[SCAN+rVV10] Ni1 O6 Sr1 Te1 (11-20) surface [P312], 5.0 Å thin film (remark: doubtful: it includes the strain energy of another functional's geometry): surface energy = 1.27 J/m²
[PBEsol] ordered Hf0.25Ti1.75N (010) surface [Imm2], 10.4 Å thin film: surface energy = 2.55 J/m²
[HSE06] P4 Sn3 (11-20) surface [R-3m], 4.1 Å thin film (remark: doubtful: it includes the strain energy of another functional's geometry): surface energy = 0.41 J/m²
[HSE06] fcc platinum (311) surface, 7.1 Å thin film (remark: doubtful: it includes the strain energy of another functional's geometry): surface energy = 1.93 J/m² [experimental value: Pt (Fm-3m): mean surface energy = 2.28 J/m² (at the melting point)]
[PBEsol] Ga4 Ir2 Sr3 (010) surface [C2/m], 8.9 Å thin film: surface energy = 0.97 J/m²
[PBEsol] Ba1 P4 Pd2 (100) surface [I4/mmm], 6.8 Å thin film: surface energy = 0.68 J/m²
[LDA] Se6 Sn1 Sr5 (010) surface [C2/m], 19.6 Å thin film (remark: doubtful: it includes the strain energy of another functional's geometry): surface energy = 0.89 J/m²
[rMS-RPBEl] Ca3 Pt4 Si2 (010) surface [C2/m], 8.5 Å thin film (remark: doubtful: it includes the strain energy of another functional's geometry): surface energy = 1.06 J/m²
[rev-vdW-DF2] Cd1 Cl1 O2 Sb1 (010) surface [P2_1/m], 12.0 Å thin film (remark: doubtful: it includes the strain energy of another functional's geometry): surface energy = 0.59 J/m²
[MACE-MPA-0 (machine-learned potential)] Mg1 Sc1 Zn3 (001) surface [Cmcm], 8.7 Å thin film: surface energy = 1.11 J/m²
[LDA] Al2 Au3 (100) surface [Pnma], 6.0 Å thin film (remark: doubtful: it includes the strain energy of another functional's geometry): surface energy = 1.29 J/m²
[MACE-MPA-0 (machine-learned potential)] Ca1 La1 O4 (010) surface [Cm], 4.0 Å thin film: surface energy = 0.70 J/m²